Simulation summary

trigonal ordered Sn₀.₂₅Si₀.₇₅ in P3m1, +2.4% strain applied along the [11̄00] axis
functional: GFN1-xTB (tight binding)
energy relative to the unstrained structure: 3.879 meV atom⁻¹
uniaxial stress (tension positive): 2.191 GPa

hexagonal TaMoTe₄ in P6̄m2, -2.4% biaxial strain parallel to (0001)
functional: rev-vdW-DF2
remark: doubtful
energy relative to the unstrained structure: 14.34 meV atom⁻¹

CuPt-ordered GaP₀.₅As₀.₅, -0.75% biaxial strain parallel to (112̄0)
functional: PET-OMat-S (machine-learned potential)
energy relative to the unstrained structure: 1.095 meV atom⁻¹
half-trace of the in-plane stress tensor (compression negative): -1.079 GPa

rhombohedral Na₂HfMoO₆ in R3, +1% strain applied along the [11̄00] axis
functional: PBEsol
energy relative to the unstrained structure: 0.623 meV atom⁻¹
uniaxial stress (tension positive): 1.914 GPa

C in Fd-3m, +3% biaxial strain in the (001) plane
functional: AIREBO (force field)
energy relative to the unstrained structure: 34.58 meV atom⁻¹
half-trace of the in-plane stress tensor (compression negative): 30.49 GPa

rhombohedral ordered CdSe₀.₅Te₀.₅ in R3m, (0001) biaxial strain, ε_∥ = +3%, ε_⊥ = 0
functional: PBEsol
energy relative to the unstrained structure: 16.03 meV atom⁻¹
half-trace of the in-plane stress tensor (compression negative): 2.761 GPa

cubic ordered Al₀.₇₅In₀.₂₅P in P4̄3m, +1% strain applied along the [001] axis
functional: GFN1-xTB (tight binding)
energy relative to the unstrained structure: 0.403 meV atom⁻¹
uniaxial stress (tension positive): 0.587 GPa

tetragonal Sr₂ZrRuO₆ in P4/mmm, -1.5% strain along the [001] axis, no transverse cell relaxation
functional: SevenNet-l3i5 (machine-learned potential)
energy relative to the unstrained structure: 2.904 meV atom⁻¹
uniaxial stress (tension positive): -4.618 GPa

hexagonal Cu₂Cd in P6₃/mmc, -1% strain applied along the [112̄0] axis
functional: PET-OMat-S (machine-learned potential)
energy relative to the unstrained structure: 0.356 meV atom⁻¹
uniaxial stress (tension positive): -0.787 GPa

tetragonal perovskite SRO in I4/mcm, (100) biaxial strain, ε_∥ = -2.4%, ε_⊥ = 0
functional: MACE-MPA-0 (machine-learned potential)
energy relative to the unstrained structure: 18.12 meV atom⁻¹
half-trace of the in-plane stress tensor (compression negative): -10.21 GPa

monoclinic InGaO₃ in Cm, -1.5% biaxial strain parallel to (100)
functional: PET-OMAD-S (machine-learned potential)
energy relative to the unstrained structure: 3.287 meV atom⁻¹
half-trace of the in-plane stress tensor (compression negative): -2.733 GPa

CuBiS2 in Pnma, +3.6% biaxial strain in the (001) plane
functional: PBE
energy relative to the unstrained structure: 9.780 meV atom⁻¹

monoclinic ordered TiGe₀.₅Si₁.₅ in C2, (001) biaxial strain, ε_∥ = -4.5%, ε_⊥ = 0
functional: PBEsol
remark: doubtful
energy relative to the unstrained structure: 75.23 meV atom⁻¹

Ca2MgH4P2O10 in P-1, +2% biaxial strain in the (001) plane
functional: MACE-MPA-0 (machine-learned potential)
energy relative to the unstrained structure: 3.864 meV atom⁻¹
half-trace of the in-plane stress tensor (compression negative): 2.874 GPa

orthorhombic ordered Ge₀.₃₇₅Si₀.₆₂₅ in Pmm2, +3% biaxial strain parallel to (001)
functional: GFN1-xTB (tight binding)
energy relative to the unstrained structure: 14.22 meV atom⁻¹
half-trace of the in-plane stress tensor (compression negative): 3.202 GPa

monoclinic Sr₂SbVO₆ in Pm, +1% strain applied along the [100] axis
functional: SevenNet-l3i5 (machine-learned potential)
energy relative to the unstrained structure: 0.493 meV atom⁻¹
uniaxial stress (tension positive): 0.967 GPa

η2-AlCu in C2/m, +4.5% uniaxial strain along [001], other dimensions held
functional: EAM (force field)
energy relative to the unstrained structure: 17.54 meV atom⁻¹
uniaxial stress (tension positive): 9.107 GPa

orthorhombic ordered Sc₀.₈In₀.₂N in Immm, -0.8% biaxial strain parallel to (010)
functional: PET-MAD-S 1.6 (machine-learned potential)
energy relative to the unstrained structure: 1.942 meV atom⁻¹
half-trace of the in-plane stress tensor (compression negative): -3.455 GPa

orthorhombic titanium dioxide in Pnma, (010) biaxial strain, ε_∥ = +2%, ε_⊥ = 0
functional: PET-OMAD-S (machine-learned potential)
remark: doubtful
energy relative to the unstrained structure: 10.28 meV atom⁻¹
half-trace of the in-plane stress tensor (compression negative): 4.758 GPa

orthorhombic NbTi₃Si₈ in Pmm2, -1% strain applied along the [100] axis
functional: PBEsol
energy relative to the unstrained structure: 1.075 meV atom⁻¹
uniaxial stress (tension positive): -2.305 GPa

wurtzite AlP in P63mc, +3.38% shear strain between [11-20] and [0001]
functional: AM05
energy relative to the unstrained structure: 2.678 meV atom⁻¹
tangential stress: 1.234 GPa

C16 Zr₂Ni in I4/mcm, -4.5% strain applied along the [100] axis
functional: PET-MAD-S 1.6 (machine-learned potential)
energy relative to the unstrained structure: 5.632 meV atom⁻¹
uniaxial stress (tension positive): -2.668 GPa

rhombohedral WTi₄C₅ in R3̄m, +1.2% strain applied along the [0001] axis
functional: GFN1-xTB (tight binding)
energy relative to the unstrained structure: 1.460 meV atom⁻¹
uniaxial stress (tension positive): 3.927 GPa

Hg2Zn4Se3Te3 in P3m1, +6.75% shear strain between [11-20] and [0001]
functional: LDA
energy relative to the unstrained structure: 5.627 meV atom⁻¹
tangential stress: 1.020 GPa

tetragonal NaTaSO₂ in P4/mmm, (110) biaxial strain, ε_∥ = +2%, ε_⊥ = 0
functional: LDA
energy relative to the unstrained structure: 11.84 meV atom⁻¹
half-trace of the in-plane stress tensor (compression negative): 6.338 GPa

Ga7AlP8 in P-4m2, +1.2% biaxial strain in the (001) plane
functional: MACE-MPA-0 (machine-learned potential)
energy relative to the unstrained structure: 2.218 meV atom⁻¹
half-trace of the in-plane stress tensor (compression negative): 1.410 GPa

In2Ga4ScAlSe12 in P1, -1.5% biaxial strain in the (010) plane
functional: PBEsol0
remark: doubtful: it includes the strain energy of another functional's geometry
energy relative to the unstrained structure: 0.797 meV atom⁻¹

ZnS in P63mc, +1.6% biaxial strain in the (0001) plane
functional: PET-MAD-S 1.6 (machine-learned potential)
energy relative to the unstrained structure: 4.700 meV atom⁻¹
half-trace of the in-plane stress tensor (compression negative): 2.359 GPa

orthorhombic OsSnO in Pmn2₁, +1.2% biaxial strain parallel to (001)
functional: MACE-MPA-0+D3(BJ) (machine-learned potential)
energy relative to the unstrained structure: 2.247 meV atom⁻¹
half-trace of the in-plane stress tensor (compression negative): 1.958 GPa

orthorhombic MgSiAs₂O₈ in Amm2, +1% strain applied along the [010] axis
functional: r2SCAN
energy relative to the unstrained structure: 0.870 meV atom⁻¹
uniaxial stress (tension positive): 2.780 GPa

TaNb3C2N2 in R-3m, -0.8% biaxial strain in the (0001) plane
functional: MACE-MPA-0 (machine-learned potential)
energy relative to the unstrained structure: 1.704 meV atom⁻¹
half-trace of the in-plane stress tensor (compression negative): -3.011 GPa

orthorhombic WGeSi in Cmcm, +1.6% strain applied along the [100] axis
functional: LDA
energy relative to the unstrained structure: 4.691 meV atom⁻¹
uniaxial stress (tension positive): 6.708 GPa